Within RPBE, Sn diffusion along the coincidence interface of Rh(111) with O-terminated α-quartz SiO2(0001) (matched at 13:4 surface cells, rotated by 13.9°, SiO2 strained by -1.5% and -1.5%) (remark: the same calculation in r2SCAN missed its lab check; an idealized interface; metastable, as the host can rebuild around the defect) is found to have a ΔE for moving the solute from its most stable bulk Rh site to the segregation site (negative = downhill) of -0.89 eV.
Within RPBE, Ga diffusion along the Σ11 [1$\bar{1}$0] symmetric tilt boundary with a (113) boundary plane in fcc Rh (remark: the same calculation in r2SCAN missed its lab check) is found to have a ΔE for moving the solute from its most stable bulk Rh site to the segregation site (negative = downhill) of -0.17 eV.